Simulation summary

Q: What does r2SCAN+rVV10 give for orthorhombic YAl3C3 in #62?
A: The formation energy is -0.4 eV atom⁻¹.

Task: estimate the r²SCAN result for Be2SnSiAs4 in I-4.
Answer: calculated density 4.69 g/cc, formation energy with respect to competing phases 14 meV/atom and E_coh 3.64 eV atom⁻¹

Q: What does r2SCAN+rVV10 give for rhombohedral Bi2SeS2 in #166?
A: The theoretical minimum direct band gap is 1.05 eV.

Task: estimate the HSE06 result for monoclinic CaAl2O4 in #11.
Answer: formation energy -3.2 eV atom⁻¹
Measurements on CaAl2O4 (amorphous) find a formation enthalpy of -545 kcal/mol (298 K, glass).

Task: estimate the r²SCAN result for the (1 1 0) facet of orthorhombic TlGa2N3 in #36.
Answer: surface formation energy 1.5 J/m^2

Q: What does r2SCAN+rVV10, against HSE06's band edges give for H in an interstitial position in trigonal PbTiI6 in #164?
A: The depth of the donor charge transition level from the CBM is 1.10 eV, the acceptor level position above Ev is 1.38 eV and the ionisation energy of the defect's deepest level with respect to the closer band edge is 1.10 eV.

Task: estimate the PBEsol result for monoclinic Rh2TiGa in #12.
Answer: formation energy -0.8 eV atom⁻¹

Q: What does r2SCAN+rVV10 give for tetragonal Zn2SF2 in #137?
A: The formation energy is -1.9 eV atom⁻¹.